First-principles data

[r²SCAN] monoclinic RuNi3SiGe [Pm, monoclinic]: E_f = -0.40 eV/atom
[LDA] Th2S2SeH2 [R-3m]: computed min. direct gap = 2.557 eV